Computed values

| compound | case | method | remark | 0 K thermochemical threshold energy [eV] |
|---|---|---|---|---|
| electron-induced heterolytic cleavage TaO2F → TaOF⁺ + O⁻ in the gas phase | - | B2GP-PLYP-D3(BJ)//ωB97X-D3(BJ) | not checked against measurements | 13.60 |
| gas-phase dissociative ionization e⁻ + MoO2EtCl → Mo(O)EtCl + O⁺ + 2 e⁻ | - | B2GP-PLYP-D3(BJ)//ωB97X-D3(BJ) | not checked against measurements; a ground state's spin is unsure | 20.37 |
| polar dissociation of an isolated ZnCl2(CO) molecule to ZnCl2⁻ and CO⁺ by electron impact | - | ωB97M-V//ωB97X-D3(BJ) | not checked against measurements | 13.26 |
| gas-phase ion-pair formation e⁻ + Al(OiPr)3 → Al(OiPr)2⁻ + OiPr⁺ (rearranged) + e⁻ | - | ωB97M-V//ωB97X-D3(BJ) | not checked against measurements | 8.98 |
| the gas-phase ion-pair formation e⁻ + LaCl3(AsH3) → LaCl3⁻ + AsH3⁺ + e⁻ | - | PBE0-D3(BJ)//ωB97X-D3(BJ) | not checked against measurements | 8.83 |
| the gas-phase dissociative electron attachment e⁻ + LaBr2(NH2) → LaBr(NH2)⁻ + Br | - | PBE0-D3(BJ)//ωB97X-D3(BJ) | not checked against measurements | 3.84 |
| dissociative electron capture by gaseous W(CO)(NO) to form the W(NO)⁻ anion and neutral CO | - | CCSD(T)//ωB97X-D3(BJ) | not checked against measurements; some of this molecule's thresholds have a large triples correction; spin-contaminated; a ground state's spin is unsure | -0.31 |
| gas-phase dissociative ionization e⁻ + Mo(CO)2(PMe3) → Mo(CO)(PMe3)⁺ + CO + 2 e⁻ | - | PBE0-D3(BJ)//ωB97X-D3(BJ) | not checked against measurements | 8.24 |
| gas-phase dissociative ionization e⁻ + MnMe(CO)2 → Mn(CO)2 + CH3⁺ + 2 e⁻ | - | r2SCAN-D4//ωB97X-D3(BJ) | not checked against measurements | 11.71 |
| dissociative attachment of a free electron to GeH2(OH) (gas phase, products GeH(OH)⁻ and H) | - | PBE0-D3(BJ)//ωB97X-D3(BJ) | not checked against measurements | 1.18 |
| the gas-phase dissociative ionization e⁻ + BMe(OMe) → B(OMe) + CH3⁺ + 2 e⁻ | - | B2GP-PLYP-D3(BJ)//ωB97X-D3(BJ) | not checked against measurements | 12.17 |
| electron-induced loss of a singly charged hydrogen cation from gas-phase InH3(CO) leaving neutral InH2(CO) and 2 free electrons | - | CCSD(T)//ωB97X-D3(BJ) | not checked against measurements | 16.69 |
| the gas-phase dissociative ionization e⁻ + SrH2 → SrH + H⁺ + 2 e⁻ | - | r2SCAN-D4//ωB97X-D3(BJ) | not checked against measurements | 15.95 |
| ionizing electron–TaCl4(OCH2CF3) collision in the gas phase that yields the TaCl4 cation, a neutral OCH2CF3 fragment and 2 free electrons | - | PBE0-D3(BJ)//ωB97X-D3(BJ) | not checked against measurements | 11.02 |
| gas-phase dissociative electron attachment e⁻ + AlH(NMe2) → AlH⁻ + NMe2 | - | PBE0-D3(BJ)//ωB97X-D3(BJ) | not checked against measurements | 2.19 |
| the gas-phase dissociative electron attachment e⁻ + SbH2(NMe2) → SbH(NMe2)⁻ + H | - | CCSD(T)//ωB97X-D3(BJ) | not checked against measurements | 1.47 |
| the gas-phase dissociative ionization e⁻ + SiH2(SMe) → SiH(SMe) + H⁺ + 2 e⁻ | - | ωB97M-V//ωB97X-D3(BJ) | not checked against measurements | 15.57 |
| gas-phase dissociative electron attachment e⁻ + SiH(OMe)3 → Si(OMe)3 + H⁻ | - | r2SCAN-D4//ωB97X-D3(BJ) | not checked against measurements | 3.22 |
| gas-phase dissociative ionization e⁻ + nPrCHO → CH3CH2CHCHO⁺ (rearranged) + H + 2 e⁻ | parent molecule: butanal | ωB97M-V//ωB97X-D3(BJ) | - | 10.58 |
| dissociative attachment of a free electron to La(SiH3)Cl2 (gas phase, products La(SiH3)Cl⁻ and Cl) | - | r2SCAN-D4//ωB97X-D3(BJ) | not checked against measurements | 3.95 |
| gas-phase electron–IrF(CO) collision process yielding the Ir(CO)⁺ fragment ion, a neutral F atom and 2 free electrons | - | ωB97M-V//ωB97X-D3(BJ) | not checked against measurements | 12.66 |
| gas-phase electron–FeI(CO) collision process yielding the Fe(CO)⁺ fragment ion, a neutral I atom and 2 free electrons | - | B2GP-PLYP-D3(BJ)//ωB97X-D3(BJ) | not checked against measurements | 10.38 |
| the gas-phase dissociative electron attachment e⁻ + As(vinyl)2 → As(vinyl)⁻ + C2H3 | - | ωB97M-V//ωB97X-D3(BJ) | not checked against measurements | 2.05 |
| the gas-phase dissociative electron attachment e⁻ + Se(NEtMe)(OH) → Se(OH)⁻ + NEtMe | - | ωB97M-V//ωB97X-D3(BJ) | not checked against measurements | 0.48 |
| gas-phase dissociative electron attachment e⁻ + RhCp(C2Me2) → RhCp⁻ + MeC≡CMe | C2Me2: 2-butyne | ωB97M-V//ωB97X-D3(BJ) | not checked against measurements | 1.79 |
| free-electron attachment to vapor-phase CH2FCF3 releasing one fluorine atom and leaving CH2FCF2⁻ as a loosely bound adduct of its fragments | parent molecule: 1,1,1,2-tetrafluoroethane | r2SCAN-D4//ωB97X-D3(BJ) | not checked against measurements | 3.20 |
| dissociative attachment process e + CHF=CF → H⁻ + C2F2 in the gas phase | parent molecule: 1,2-difluorovinyl radical | CCSD(T)//ωB97X-D3(BJ) | not checked against measurements | 1.97 |
| gas-phase electron–RhF4 collision process yielding the RhF3⁺ fragment ion, a neutral F atom and 2 free electrons | - | ωB97M-V//ωB97X-D3(BJ) | not checked against measurements; a ground state's spin is unsure | 14.18 |
| gas-phase dissociative electron attachment e⁻ + BMeCl → BMe + Cl⁻ | - | CCSD(T)//ωB97X-D3(BJ) | not checked against measurements | 0.40 |
| dissociative ionization of gaseous SiH(NSi2H6) by electron impact to give SiH, rearranged NSi2H6⁺ and 2 outgoing electrons | - | B2GP-PLYP-D3(BJ)//ωB97X-D3(BJ) | not checked against measurements | 10.38 |
| gas-phase dissociative electron attachment e⁻ + InCl(NMe2) → In(NMe2)⁻ + Cl | - | ωB97M-V//ωB97X-D3(BJ) | not checked against measurements | 2.35 |
| dissociative attachment process e + GaBr2I → I⁻ + GaBr2 in the gas phase | - | CCSD(T)//ωB97X-D3(BJ) | not checked against measurements | -0.10 |